First-principles data

crystal & functional & remark & migration barrier [eV] \\
\hline
diffusion of the interstitial C in bulk C11b WSi2 & RPBE & not checked against measurements & 0.80 \\